Within PBE0-D3(BJ)//ωB97X-D3(BJ), gas-phase ion-pair production with cation rearrangement (e⁻ + ZnCl(NiPr₂) → ZnCl⁻ + NiPr₂⁺ + e⁻) (remark: not checked against measurements) is found to have a thermochemical threshold energy at 0 K of 5.98 eV.